Simulation summary

With r²SCAN, we obtain for tetragonal PdNiGe (P4/nmm) (+1.5% uniaxial strain along [110], other dimensions held) a mean distance to the nearest neighbour of 2.399 Å, a shortest distance from Ni to its first shell of neighbours of 2.365 Å and a longest distance from Ni to its first shell of neighbours of 2.591 Å.
With HSE06, we obtain for tetragonal Cs₂MoOBr₅ (I4mm) (on the lattice of Cs2MoOCl5) a mean distance to the nearest neighbour of 2.624 Å and a mean distance from the Br site to its first shell of neighbours of 2.581 Å.
Calculations on rhombohedral CaSc₂ZrO₆ (R3) (+1.2% shear strain between [11-20] and [0001]) with r²SCAN yield a mean distance to the nearest neighbour of 2.081 Å, a shortest distance from O to its first shell of neighbours of 2.035 Å and a longest distance from O to its first shell of neighbours of 2.482 Å.
With r²SCAN, we obtain for Ag3Mg2BiO6 (C2/m) (on the lattice of Na3Mg2BiO6) a mean distance to the nearest neighbour of 2.166 Å and a mean distance from the Ag site to its 6 nearest neighbours of 2.445 Å.
With r²SCAN, we obtain for trigonal Pd₃AgCu₂ (P3̄m1) (+1.2% shear strain between [11-20] and [0001]) a mean distance to the nearest neighbour of 2.624 Å, a shortest distance from Cu to its first shell of neighbours of 2.596 Å and a longest distance from Cu to its first shell of neighbours of 2.754 Å.
With rev-vdW-DF2, we obtain for Se (P3121) (remark: doubtful) a mean distance to the nearest neighbour of 2.424 Å, a lattice constant a of 4.188 Å, a lattice constant c of 5.112 Å and a shortest distance from Se to another atom of 2.424 Å. Experimentally, it has a = 4.364, c = 4.959 Å (metallic, hexagonal A8, 298 K).
Calculations on trigonal Ga₃P₂Bi (P3m1) (on the lattice of Ga3P2Sb) with r²SCAN yield a mean distance to the nearest neighbour of 2.389 Å and a mean distance from the Bi site to its 4 nearest neighbours of 2.610 Å.
Calculations on Ni2InF8 (C2/m) (on the lattice of Pd2InF8) with r2SCAN+rVV10 yield a mean distance to the nearest neighbour of 1.910 Å and a mean distance from the Ni site to its 4 nearest neighbours of 1.900 Å.